Formula & Symmetry & Method & Fixed-lattice zero-point renormalisation (ZPR) of the bandgap using r2SCAN phonons [meV] & Band gap renormalization at 300 K (fixed lattice, r2SCAN phonons) [meV] \\
\hline
LiCuCdGeS$_4$ & I$\bar{4}$, No. 82 & r2SCAN's harmonic phonons & -108 & -195 \\
AcSCl & F-43m & r2SCAN's harmonic phonons & -241 & -479 \\